Simulation summary

Sr3As2 (P-3m1) by N12 → elastic stiffness coefficient c33 33.92 GPa, elastic stiffness coefficient c44 27.91 GPa, Voigt-Reuss-Hill Poisson ratio ν_VRH 0.288, aggregate compressional wave velocity V_P 3.621 km/s, S-wave velocity of the polycrystalline material 1.975 km/s, Θ_D (elastic) 207.4 K
Nb3W3Ge2Si (P-62m) by PBEsol → elastic stiffness coefficient c33 327.1 GPa, elastic stiffness coefficient c44 139.6 GPa, Voigt-Reuss-Hill Poisson ratio ν_VRH 0.290, aggregate compressional wave velocity V_P 5.727 km/s, S-wave velocity of the polycrystalline material 3.112 km/s, Θ_D (elastic) 414.3 K
Pt4Rh6LiAu (I4/mmm) by PBEsol → elastic stiffness coefficient c33 313.1 GPa, elastic stiffness coefficient c44 138.4 GPa, Voigt-Reuss-Hill Poisson ratio ν_VRH 0.300, aggregate compressional wave velocity V_P 4.939 km/s, S-wave velocity of the polycrystalline material 2.640 km/s, Θ_D (elastic) 362.8 K
CaPtZn2 (P4/mmm) by optPBE-vdW → elastic stiffness coefficient c33 91.41 GPa, elastic stiffness coefficient c44 22.34 GPa, polarization-averaged intraband plasma energy 6.371 eV, ab-plane unscreened plasma frequency 6.365 eV, ω_p ∥ c 6.381 eV, ρ_0λ averaged over transport directions 10.95 10⁻¹⁶ Ω m²